Computed values

[PET-MAD-S 1.6+D3(BJ) (machine-learned potential)] Al1 Cu2 In1 S1 Se1 Te2 (P1, No. 1): transverse speed of sound in a polycrystal = 2.093 km/s, elastic Debye temperature = 240.7 K
[MACE-MPA-0 (machine-learned potential)] Al2 Bi1 La1 O6 (R3, No. 146): shear modulus (Hill average) = 91.13 GPa, Young's modulus (Hill average) = 228.4 GPa, elastic constant C11 = 312.7 GPa, elastic constant C12 = 115.0 GPa, elastic constant C13 = 65.76 GPa, elastic constant C33 = 280.0 GPa
[DFT (PBEsol)] WAs (P4/nmm): bulk modulus = 204 GPa
[r2SCAN meta-GGA] Mo3AlNi2 (P3m1): lowest optical phonon at the zone centre (negative if imaginary) = -50.85 cm⁻¹
[r2SCAN0] Al2 Ge1 Mg1 N4 (Pm, No. 6): computed smallest direct gap = 4.730 eV
[PBEsol0] La1 O4 Y1 (P1, No. 1), +1.5% biaxial strain parallel to (010): volume = 14 Å³ per atom
[PET-OMAD-S (machine-learned potential)] N4 Nb1 Ti1 W2 (Amm2, No. 38): energy of formation = -1.1 eV per atom
[SevenNet-0 (machine-learned potential)] Mo1 Nb2 Ru9 (P-3m1, No. 164): bulk modulus = 268 GPa